{"compound": "Nb2CN", "space_group": "R-3m", "method": "LDA", "attenuation length at a wavelength of 30.4 nm from time-dependent DFT [nm]": 5.0, "attenuation length at a wavelength of 58.4 nm from time-dependent DFT [nm]": 5.6, "TDDFT reflectance at 30.4 nm [%]": 5.94, "TDDFT reflectance at 58.4 nm [%]": 31.2}
{"compound": "TiSb2O6", "space_group": "P3, trigonal", "method": "r2SCAN+rVV10, averaged at 300 K", "mean hole effective mass mh* [m_0]": 0.76}
{"compound": "ScAgSe2", "space_group": "P-3m1, trigonal", "method": "r2SCAN", "high-frequency dielectric constant ε∞ (r2SCAN)": 10.47}
{"compound": "beryllia", "space_group": "Pbam, orthorhombic", "method": "r2SCAN", "density [g/cm³]": 2.98, "formation energy ΔEcp relative to the most competing phases [meV/atom]": 17, "cohesive energy per atom [eV atom⁻¹]": 6.28, "expt.": "BeO (P63mc): density = 2.9 g/cm³ (ceramic, 99.5% BeO), cohesive energy = 282.8 kcal/mol"}
{"compound": "Zn6SnO8", "space_group": "Fm-3m", "method": "r2SCAN", "atomic volume [Å^3/atom]": 10.6}
{"compound": "mercury(II) molybdate", "space_group": "C2/c, monoclinic", "method": "DD-r2SCANH with spin-orbit coupling", "theoretical energy band gap [eV]": 4.12}
{"compound": "BaPo2", "space_group": "P4_2/mnm, tetragonal", "method": "rev-vdW-DF2", "formation enthalpy [eV atom⁻¹]": -0.59}
{"compound": "CsVN2", "space_group": "Fd-3m", "method": "r2SCAN", "density [g/cm³]": 4.89, "cohesive energy per atom [eV atom⁻¹]": 4.70}
{"compound": "Bi3La3CaTe", "space_group": "Pm-3m, cubic", "method": "r2SCAN", "formation enthalpy [eV atom⁻¹]": -1.38}
{"compound": "LaSbTe", "space_group": "I4/mmm, tetragonal", "method": "r2SCAN+rVV10", "atomic volume [Å^3/atom]": 31.1}
{"compound": "Hf3TiSn2B4", "space_group": "P3m1", "method": "r2SCAN", "lowest principal value of ρe-ph at room temperature from the r2SCAN functional [μΩ·cm]": 7.99, "r2SCAN electrical resistivity anisotropy ratio (max/min)": 1.82, "phonon contribution to the resistivity at 77 K (Ziman formula, r2SCAN meta-GGA) [μΩ·cm]": 1.20, "temperature coefficient of resistivity (TCR) due to electron-phonon scattering at room temperature, calculated with r2SCAN [% per K]": 0.406, "r2SCAN Drude scattering time τ at room temperature [fs]": 22.2, "ħω_p (r²SCAN) [eV]": 4.84}
{"compound": "ilmenite-type magnesium metagermanate", "space_group": "R-3, rhombohedral", "method": "DD-r2SCANH with spin-orbit coupling", "bandgap difference (lowest direct − fundamental, DD-r2SCANH) [eV]": 0.12}